r²SCAN gives H4MnO2Cl2 (space group C2/m) (remark: not the ground state) a ΔHf of -1.3 eV/atom. Experiment gives it a formation enthalpy of -261 kcal/mol, or -1.258 eV/atom (298 K).